Computed values

[GGA-PBEsol] cubic indium sesquioxide, Gd incorporated on the In sublattice, C2 site of the In sublattice, no net charge: distance from Gd to O (the 2 nearest O) = 2.22 Å, stretching force constant between Gd and O (the 2 nearest O) = 6.1 eV/Å², distance from Gd to O (the 3rd to 4th nearest O) = 2.26 Å, stretching force constant between Gd and O (the 3rd to 4th nearest O) = 5.4 eV/Å², distance from Gd to O (the 5th to 6th nearest O) = 2.32 Å, stretching force constant between Gd and O (the 5th to 6th nearest O) = 3.6 eV/Å²